Crystal	Symmetry	System	Theory	Remark	Result
amorphous In-Zn mixed oxide with a molar In-to-Zn ratio of 1:3	-	O atom (bonded to 2 In and 2 Zn; 2.70 Å from the defect) (the higher in coupling of 2 such) at interstitial H (charge -1; as a hydroxyl; nearest metals Zn at 2.2 Å, Zn at 2.3 Å, In at 2.5 Å, In at 2.6 Å and In at 2.6 Å)	HSE06 on r2SCAN geometries	such values missed their lab check; a learned potential made the glass; it may ionize in a larger cell; metals trap two of the electrons, and in HSE06 such forms are almost never as stable as charge +1; includes a lasting rearrangement of the glass	quadrupole coupling C_Q of ¹⁷O 4.44 MHz
clean W(110)	-	methoxo(methyl)bis(methylcyclopentadienyl)hafnium adsorbed on a full inhibitor layer of ethanol (bound by EtOH → C2H5O* + ½ H2; 6.7 per nm²), less one molecule per cell,, 1.48 nm² cell, gas at 10 Pa	transition-state theory on optB88-vdW//r2SCAN+rVV10	not checked against measurements; the reference layer relaxed to a lower form; with estimated vibrations	log10 of the equilibrium fractional coverage by the intact molecule, ignoring reactions (250 °C) -7.6
GaAs	-	P_Ga center, net spin 1 μB at charge +1 and 0 μB at charge 0, in a metastable form at charge 0	HSE06	the same atoms are lower as another defect; such values missed their lab check	emission width at 0 K (electron capture at charge +1) 0.11 eV; emission width at 0 K (hole capture at charge 0) 0.12 eV
amorphous In-Ga-Zn-O (In:Ga:Zn = 3:1:1)	-	In atom (bonded to 5 O at 2.03 to 2.31 Å), defect-free, quenched sample 1	r2SCAN	such values missed their lab check, which had only other elements; a learned potential made the glass	quadrupole coupling C_Q of ¹¹⁵In -234 MHz; field-gradient asymmetry η 0.53
isolated neutral Si–Ag diatomic system	-	lowest electronic state found, classical scattering by the repulsive part of the potential, by centre-of-mass energy	scalar-relativistic ωB97M-V	not checked against measurements	momentum-transfer cross section (at 100 eV) 3.67 Å²; momentum-transfer cross section (at 300 eV) 2.30 Å²; momentum-transfer cross section (at 1000 eV) 1.17 Å²; momentum-transfer cross section (at 3000 eV) 0.560 Å²
molybdenite (MoS2)	P63/mmc, hexagonal	N_i center	r2SCAN+rVV10 with HSE06 band edges	a lower state may be missing	zero phonon line (electron capture at charge 0) 0.81 eV; relaxation energy (electron capture at charge 0) 0.11 eV; mean phonon energy (electron capture at charge 0) 30 meV; lower bound on the Huang Rhys factor (electron capture at charge 0) 3.6; classical barrier to nonradiative capture (electron capture at charge 0) 1.13 eV; emission width at 300 K (electron capture at charge 0) 0.19 eV
InGaZnO4 in the amorphous state	-	O atom (bonded to 3 In and 1 Zn; 3.66 Å from the defect) at interstitial H (charge +1; as a hydroxyl; nearest metals Zn at 2.2 Å, Ga at 2.3 Å, In at 2.4 Å, In at 2.6 Å and Zn at 2.7 Å)	LAK on r2SCAN geometries	such values missed their lab check; a learned potential made the glass; the sign means little, as η is near 1	quadrupole coupling C_Q of ¹⁷O -1.72 MHz
the gas-phase dissociation TaCl(NMe2) → TaCl + NMe2	-	-	B2GP-PLYP-D3(BJ)//ωB97X-D3(BJ)	not checked against measurements; a ground state's spin is unsure; spin-contaminated	bond dissociation energy at 0 K 4.40 eV